Computed values

| Compound | System | Method | Remark | Result |
|---|---|---|---|---|
| gaseous InMe2(OH2) | name: aquadimethylindium | binary-encounter-Bethe (BEB) theory on G0W0 levels//ωB97X-D3(BJ) | not checked against measurements | electron-impact ionization rate constant (Maxwellian EEDF, T$_e$ = 2 eV) 1.1e-15 m³/s; electron-impact ionization rate constant (Maxwellian EEDF, T$_e$ = 3 eV) 5.5e-15 m³/s; electron-impact ionization rate constant (Maxwellian EEDF, T$_e$ = 5 eV) 2.6e-14 m³/s; electron-impact ionization rate constant (Maxwellian EEDF, T$_e$ = 10 eV) 1.1e-13 m³/s |
| gaseous BMe2(CH2SiMe3) | name: dimethyl(trimethylsilylmethyl)borane | binary-encounter-Bethe (BEB) theory on G0W0 levels//ωB97X-D3(BJ) | not checked against measurements | electron-impact ionization rate constant (Maxwellian EEDF, T$_e$ = 2 eV) 4.7e-16 m³/s; electron-impact ionization rate constant (Maxwellian EEDF, T$_e$ = 3 eV) 4.4e-15 m³/s; electron-impact ionization rate constant (Maxwellian EEDF, T$_e$ = 5 eV) 3.2e-14 m³/s; electron-impact ionization rate constant (Maxwellian EEDF, T$_e$ = 10 eV) 1.7e-13 m³/s |
| gaseous pyrimidine | - | binary-encounter-Bethe (BEB) theory on Hartree-Fock orbitals with an ωB97M-V threshold | not checked against measurements | electron-impact ionization rate constant (Maxwellian EEDF, T$_e$ = 2 eV) 2.5e-16 m³/s |
| gaseous Sc(OH)(OiPr)2 | name: hydroxodiisopropoxoscandium | binary-encounter-Bethe (BEB) theory on Hartree-Fock orbitals with an ωB97M-V threshold | not checked against measurements | electron-impact ionization rate constant (Maxwellian EEDF, T$_e$ = 2 eV) 3.4e-16 m³/s; electron-impact ionization rate constant (Maxwellian EEDF, T$_e$ = 3 eV) 3.3e-15 m³/s; electron-impact ionization rate constant (Maxwellian EEDF, T$_e$ = 5 eV) 2.5e-14 m³/s; electron-impact ionization rate constant (Maxwellian EEDF, T$_e$ = 10 eV) 1.4e-13 m³/s |
| gaseous HfCp2H | name: bis(cyclopentadienyl)hydridohafnium | binary-encounter-Bethe (BEB) theory on G0W0 levels//ωB97X-D3(BJ) | not checked against measurements | electron-impact ionization rate constant (Maxwellian EEDF, T$_e$ = 2 eV) 2.6e-15 m³/s; electron-impact ionization rate constant (Maxwellian EEDF, T$_e$ = 3 eV) 1.3e-14 m³/s; electron-impact ionization rate constant (Maxwellian EEDF, T$_e$ = 5 eV) 6e-14 m³/s; electron-impact ionization rate constant (Maxwellian EEDF, T$_e$ = 10 eV) 2.5e-13 m³/s |
| gaseous Ru(PhEt)(C4H6) | name: (butadiene)(ethylbenzene)ruthenium | binary-encounter-Bethe (BEB) theory on G0W0 levels//ωB97X-D3(BJ) | not checked against measurements | electron-impact ionization rate constant (Maxwellian EEDF, T$_e$ = 2 eV) 2.7e-15 m³/s; electron-impact ionization rate constant (Maxwellian EEDF, T$_e$ = 3 eV) 1.5e-14 m³/s; electron-impact ionization rate constant (Maxwellian EEDF, T$_e$ = 5 eV) 7.2e-14 m³/s; electron-impact ionization rate constant (Maxwellian EEDF, T$_e$ = 10 eV) 3.1e-13 m³/s |
| gaseous SiH3(nBu) | name: butylsilane | binary-encounter-Bethe (BEB) theory on G0W0 levels//ωB97X-D3(BJ) | not checked against measurements | electron-impact ionization rate constant (Maxwellian EEDF, T$_e$ = 2 eV) 2.6e-16 m³/s; electron-impact ionization rate constant (Maxwellian EEDF, T$_e$ = 3 eV) 2.6e-15 m³/s; electron-impact ionization rate constant (Maxwellian EEDF, T$_e$ = 5 eV) 2e-14 m³/s; electron-impact ionization rate constant (Maxwellian EEDF, T$_e$ = 10 eV) 1.1e-13 m³/s |
| gaseous HfCl3I | name: trichloroiodohafnium | binary-encounter-Bethe (BEB) theory on G0W0 levels//ωB97X-D3(BJ) | not checked against measurements | electron-impact ionization rate constant (Maxwellian EEDF, T$_e$ = 2 eV) 4.6e-16 m³/s; electron-impact ionization rate constant (Maxwellian EEDF, T$_e$ = 3 eV) 4.2e-15 m³/s; electron-impact ionization rate constant (Maxwellian EEDF, T$_e$ = 5 eV) 2.9e-14 m³/s; electron-impact ionization rate constant (Maxwellian EEDF, T$_e$ = 10 eV) 1.5e-13 m³/s |
| gaseous InMe(O2CH) | name: (formato)(methyl)indium | binary-encounter-Bethe (BEB) theory on G0W0 levels//ωB97X-D3(BJ) | not checked against measurements | electron-impact ionization rate constant (Maxwellian EEDF, T$_e$ = 2 eV) 4.2e-16 m³/s; electron-impact ionization rate constant (Maxwellian EEDF, T$_e$ = 3 eV) 2.8e-15 m³/s; electron-impact ionization rate constant (Maxwellian EEDF, T$_e$ = 5 eV) 1.7e-14 m³/s; electron-impact ionization rate constant (Maxwellian EEDF, T$_e$ = 10 eV) 8.4e-14 m³/s |